Calculated properties

| formula | space group | method | ⟨ε2^inter⟩ (800–2500 nm) |
|---|---|---|---|
| V4AlC2P | #187 | r²SCAN | 31 |
| VMo3Ga2C2 | #156 | r²SCAN | 33 |
| TbOsB2 | #62 | r²SCAN | 24 |
| V2MoAu | P4/nmm | r²SCAN | 60 |
| Pd4AgTe | #11 | r²SCAN | 40 |
| BaAu2BiAs | #11 | r2SCAN+rVV10 | 19 |
| CaCu4Sb2 | #166 | r²SCAN | 8.1 |
| Pd5SnAs | P4/mmm | r²SCAN | 34 |